Simulation summary

formula & space group & functional & remark & energy of mixing from HfCo2Au and HfCo2Ag in the P4/mmm structure [meV/atom] \\
\hline
Hf2Co4AgAu & I4/mmm & rSCAN & doubtful: it includes the strain energy of another functional's geometry & -0.499 \\